Calculated properties

When As_Ge in orthorhombic ordered TiGe0.5Si1.5 (space group C222_1) (sublattice concentration 1/4) is calculated with SevenNet-l3i5 (machine-learned potential), the substitution energy E_sub is -0.11 eV.
When Cr_Ge in monoclinic ordered Ge0.5Si0.5O2 (space group P2_1/c) (sublattice concentration 1/8) is calculated with r²SCAN+rVV10 (remark: doubtful: it includes the strain energy of another functional's geometry), the substitution energy E_sub is -0.79 eV.
We ran r²SCAN+rVV10 on Br_Te in orthorhombic ordered WS1.5Te0.5 (space group Pmn2_1) (sublattice concentration 1/4) (remark: doubtful: it includes the strain energy of another functional's geometry) and found that its substitution energy E_sub is 0.53 eV.
We ran SevenNet-l3i5 (machine-learned potential) on Sn_Nb in tetragonal NbTi2N3 (space group I4/mmm) (sublattice concentration 1/5) and found that its substitution energy E_sub is 4.78 eV.
We ran r2SCAN meta-GGA on Ga_Zn (site 4 of 6) in trigonal Zn6S5Se (space group P3m1) (sublattice concentration 1/18) (remark: doubtful: it includes the strain energy of another functional's geometry) and found that its substitution energy E_sub is 1.93 eV.
When Ti_Ta in rhombohedral AgTaO3 (silver tantalate) (space group R-3c) (sublattice concentration 1/8) is calculated with DFT (PBEsol), the substitution energy E_sub is 1.43 eV.
We ran AM05 on P_Se in monoclinic Sn4S5Se2Te (space group Cm) (sublattice concentration 1/4) (remark: doubtful: it includes the strain energy of another functional's geometry) and found that its substitution energy E_sub is 1.65 eV.
When As_Se (site 1 of 2) in hexagonal NbSeTe (space group P-6m2) (sublattice concentration 1/12) is calculated with DFT (PBE) (remark: doubtful: it includes the strain energy of another functional's geometry), the substitution energy E_sub is 1.33 eV.
When As_P (next to 4 Si) in trigonal CuSi2P3 (space group P3m1) (sublattice concentration 1/12) is calculated with MACE-MPA-0 (machine-learned potential), the substitution energy E_sub is 0.11 eV.
We ran DFT-LDA on Li_Cu in monoclinic Al6CuIrMo (space group Cm) (sublattice concentration 1/4) and found that its substitution energy E_sub is 1.15 eV.
We ran DFT (PBEsol) on Cd_Mg in cubic Ni4MgCa (space group F-43m) (sublattice concentration 1/4) and found that its substitution energy E_sub is 0.27 eV.
When Sb_As (site 1 of 5) in monoclinic Al4Ga2PAs5 (space group Cm) (sublattice concentration 1/15) is calculated with PET-MAD-S 1.6 (machine-learned potential), the substitution energy E_sub is 0.97 eV.
We ran DFT (PBEsol) on Sb_Se in cubic ordered CaTe0.75Se0.25 (space group Pm-3m) (sublattice concentration 1/4) and found that its substitution energy E_sub is 2.89 eV.
When In substituting for Sn (site 3 of 4) in Sn4S3Se5 (space group P1) (1 in 8) is calculated with r²SCAN+D3(BJ), the substitution energy E_sub is 0.40 eV.
When F_O (site 5 of 6) in monoclinic Fe2CaSi4O12 (space group C2) (sublattice concentration 1/24) is calculated with r2SCAN meta-GGA (remark: not the ground state), the substitution energy E_sub is -0.22 eV.
We ran DFT (PBEsol) on B substituting for Si in SnSiO4 (space group Cmmm) (1 in 4) and found that its substitution energy E_sub is 4.43 eV.